PBEsol run on Mn3NiAl4 (Pmmm) finished: mass density = 5.676 g/cm3, mean distance to the closest neighbouring atom = 2.496 Å, a-axis lattice constant = 2.947 Å, cell length b = 4.046 Å, c-axis lattice parameter = 8.133 Å, ⟨d_NN⟩ (Ni site, 14-fold coordination) = 2.665 Å
r2SCAN+rVV10 run on Br4 Mo1 O1 (I4, no. 79) finished: mass density = 4.609 g/cm3, mean distance to the closest neighbouring atom = 2.212 Å, a-axis lattice constant = 8.897 Å, c-axis lattice parameter = 3.928 Å, ⟨d_NN⟩ (Mo site, 2-fold coordination) = 1.964 Å
r²SCAN run on Al6 Ru1 W5 (Immm, no. 71) finished: mass density = 10.84 g/cm3, mean distance to the closest neighbouring atom = 2.615 Å, a-axis lattice constant = 4.063 Å, cell length b = 7.810 Å, c-axis lattice parameter = 11.41 Å, ⟨d_NN⟩ (Al site, 8-fold coordination) = 2.728 Å
r²SCAN run on Be1 Hg4 Se2 Te3 (R3m, no. 160) finished: mass density = 7.313 g/cm3, mean distance to the closest neighbouring atom = 2.651 Å, a-axis lattice constant = 4.410 Å, c-axis lattice parameter = 54.68 Å, ⟨d_NN⟩ (Be site, 4-fold coordination) = 2.552 Å
HSE06 run on Hf2N2Se (P-3m1) finished: mass density = 10.45 g/cm3, mean distance to the closest neighbouring atom = 2.272 Å, a-axis lattice constant = 3.593 Å, c-axis lattice parameter = 6.595 Å, shortest Hf–X distance (X any atom) = 2.117 Å
r²SCAN run on Ni3 Ti5 (Im-3m, no. 229) finished: mass density = 6.158 g/cm3, mean distance to the closest neighbouring atom = 2.630 Å, a-axis lattice constant = 6.074 Å, ⟨d_NN⟩ (Ni site, 8-fold coordination) = 2.630 Å
r²SCAN run on Ga1 La4 Zn2 (R-3m, no. 166) finished: mass density = 6.201 g/cm3, mean distance to the closest neighbouring atom = 3.170 Å, a-axis lattice constant = 5.256 Å, c-axis lattice parameter = 25.39 Å, ⟨d_NN⟩ (Ga site, 14-fold coordination) = 3.432 Å
r²SCAN run on In2Al2SeS3 (C2/m), C2/m order with 60% unlike pairs finished: mass density = 3.633 g/cm3, mean distance to the closest neighbouring atom = 2.381 Å, a-axis lattice constant = 10.78 Å, cell length b = 5.845 Å, c-axis lattice parameter = 13.32 Å, conventional-cell β = 92.17 °
PBEsol run on Ce4Pt3Au (Pmm2) finished: mass density = 12.13 g/cm3, mean distance to the closest neighbouring atom = 2.923 Å, a-axis lattice constant = 3.790 Å, cell length b = 4.437 Å, c-axis lattice parameter = 10.93 Å, ⟨d_NN⟩ (Ce site, 7-fold coordination) = 3.012 Å
r²SCAN run on ScO2 (Fm-3m) finished: mass density = 3.956 g/cm3, mean distance to the closest neighbouring atom = 2.189 Å, a-axis lattice constant = 5.055 Å, shortest Sc–X distance (X any atom) = 2.189 Å
r²SCAN run on Nb3 Pt2 (I4/mmm, no. 139) finished: mass density = 13.02 g/cm3, mean distance to the closest neighbouring atom = 2.750 Å, a-axis lattice constant = 3.358 Å, c-axis lattice parameter = 15.13 Å, ⟨d_NN⟩ (Pt site, 14-fold coordination) = 2.980 Å
r²SCAN run on Ni1 Si3 Ti1 (Cmmm, no. 65) finished: mass density = 4.483 g/cm3, mean distance to the closest neighbouring atom = 2.281 Å, a-axis lattice constant = 3.825 Å, cell length b = 20.09 Å, c-axis lattice parameter = 3.679 Å, ⟨d_NN⟩ (Ti site, 14-fold coordination) = 2.894 Å